Computed values

Formula  Space group  Case  Theory  ΔE relative to the P2/c ordered structure (0% unlike pairs) [meV/atom]
sodium indium tungstate (NaInW₂O₈)  P2/c, monoclinic  100% unlike-species pairs, P2/c ordering  GGA-PBEsol  7.392